Computed values

[DFT-r2SCAN] BrCu₅Te₂ (Pnma): density = 7.01 g/cm³, energy above competing phases = 57 meV/atom, cohesive energy = 3.26 eV/atom